First-principles data

Within r2SCAN, Pb on Zr's site in monoclinic ZrO2 [P21/c] (charge -2) is found to have a mean Bader charge per atom for 2 Zr atoms lying 3.6 Å from the defect center of 2.66 e, a Bader atomic charge at a single O site (distance to defect centre: 3.6 Å) of -1.30 e, a Bader atomic charge at a single Zr site (distance to defect centre: 4.0 Å) of 2.62 e and a Bader atomic charge at a single O site (distance to defect centre: 4.6 Å) of -1.35 e.